Simulation summary

## CrB-type NiB
GGA-PBEsol results
ρ$_{calc}$: 7.36 g/cm³
Fermi-level density of states: 0.28 per eV per atom
measured: density = 7.13 g/cm³ (CrB type)

## NaSr$_8$N$_4$I$_5$ [No. 164]
r²SCAN results
ρ$_{calc}$: 4.74 g/cm³
decomposition energy ΔE$_d$ (compound minus competing phases): 13 meV per atom
cohesive energy (E$_{coh}$): 3.58 eV atom⁻¹

## NiAl3 [Pnma]
r²SCAN results
ρ$_{calc}$: 4.05 g/cm³
decomposition energy ΔE$_d$ (compound minus competing phases): -12 meV per atom
cohesive energy (E$_{coh}$): 4.27 eV atom⁻¹
Fermi-level density of states: 0.26 per eV per atom
measured: density = 3.957 g/cm³ (X-ray)

## PbBiReO$_7$ [No. 147]
r²SCAN+rVV10 results
ρ$_{calc}$: 7.06 g/cm³
decomposition energy ΔE$_d$ (compound minus competing phases): 59 meV per atom
cohesive energy (E$_{coh}$): 4.78 eV atom⁻¹

## BiCd$_2$O$_2$(PO$_4$) [No. 62]
r²SCAN results
ρ$_{calc}$: 6.67 g/cm³
decomposition energy ΔE$_d$ (compound minus competing phases): 15 meV per atom
cohesive energy (E$_{coh}$): 4.27 eV atom⁻¹

## FeB-type ZrSi
r²SCAN results
ρ$_{calc}$: 5.61 g/cm³
decomposition energy ΔE$_d$ (compound minus competing phases): -102 meV per atom
cohesive energy (E$_{coh}$): 6.16 eV atom⁻¹
Fermi-level density of states: 0.22 per eV per atom
measured: density = 5.6 g/cm³

## Ca$_2$NdMg$_4$Ge$_4$ [No. 71]
r²SCAN results
ρ$_{calc}$: 4.13 g/cm³
decomposition energy ΔE$_d$ (compound minus competing phases): 35 meV per atom
Fermi-level density of states: 0.23 per eV per atom

## CsYZnTe$_3$ [No. 63]
r²SCAN+rVV10 results
ρ$_{calc}$: 5.21 g/cm³
decomposition energy ΔE$_d$ (compound minus competing phases): -20 meV per atom
cohesive energy (E$_{coh}$): 3.70 eV atom⁻¹
measured: density = 5.229 g/cm³ (orthorhombic, 153 K, X-ray density)

## Ti2N2Se [P-3m1]
r²SCAN results
ρ$_{calc}$: 5.24 g/cm³
cohesive energy (E$_{coh}$): 5.80 eV atom⁻¹
Fermi-level density of states: 0.13 per eV per atom

## ErYRu2 [Fm-3m]
r²SCAN results
ρ$_{calc}$: 9.95 g/cm³
decomposition energy ΔE$_d$ (compound minus competing phases): 23 meV per atom
Fermi-level density of states: 0.63 per eV per atom

## KZrRh$_5$As$_2$ [No. 123]
GGA-PBE results
ρ$_{calc}$: 7.70 g/cm³
decomposition energy ΔE$_d$ (compound minus competing phases): 108 meV per atom
cohesive energy (E$_{coh}$): 5.17 eV atom⁻¹
Fermi-level density of states: 0.74 per eV per atom

## BaBe3O4 [P6322]
r²SCAN results
ρ$_{calc}$: 4.39 g/cm³
cohesive energy (E$_{coh}$): 6.04 eV atom⁻¹

## PtHg2 [P4/mmm]
GGA-PBE results
ρ$_{calc}$: 14.28 g/cm³
decomposition energy ΔE$_d$ (compound minus competing phases): 27 meV per atom
cohesive energy (E$_{coh}$): 2.04 eV atom⁻¹
Fermi-level density of states: 0.33 per eV per atom
measured: density = 15.6 g/cm³ (PtHg2 type, tetragonal, calculated from lattice parameters)

## NaNO$_2$ [No. 44]
r²SCAN+rVV10 results
ρ$_{calc}$: 2.27 g/cm³
cohesive energy (E$_{coh}$): 3.88 eV atom⁻¹
measured: density = 2.168 g/cm³ (body-centered orthorhombic)

## Sn$_4$As$_3$ [No. 166]
r²SCAN+rVV10 results
ρ$_{calc}$: 6.66 g/cm³
decomposition energy ΔE$_d$ (compound minus competing phases): -7 meV per atom
cohesive energy (E$_{coh}$): 3.38 eV atom⁻¹
Fermi-level density of states: 0.26 per eV per atom

## YRhSi [No. 62]
r²SCAN results
ρ$_{calc}$: 6.77 g/cm³
decomposition energy ΔE$_d$ (compound minus competing phases): -8 meV per atom
cohesive energy (E$_{coh}$): 5.85 eV atom⁻¹
Fermi-level density of states: 0.42 per eV per atom